First-principles data

Formula; Case; Functional; Remark; Isotropic principal value of the elastic dipole (positive if it expands the crystal) [eV]
body-centered cubic Nb; substitutional P impurity; RPBE; the same calculation in PBEsol missed its lab check; -7.4